Simulation summary

We ran DFT-PBE on Co1 Ru1 in Pm-3m, No. 221 (on the lattice of CoFe) and found that its net magnetic moment is 0.72 μB per atom.

When Na2Co5Ge4O14 in P-1 is calculated with PBE+U, the lattice constant a is 5.774 Å, the lattice constant b is 7.869 Å and the lattice constant c is 8.394 Å.

We ran r²SCAN+rVV10 on ordered CdS0.25Se0.25Te0.5 in Pm, No. 6 and found that its mean distance from the Cd site to its 6 nearest neighbours is 2.919 Å.

When Co1 Cu5 Ni4 in P-6m2, No. 187 is calculated with rev-vdW-DF2 (remark: doubtful), the volume is 11.1 Å³ per atom.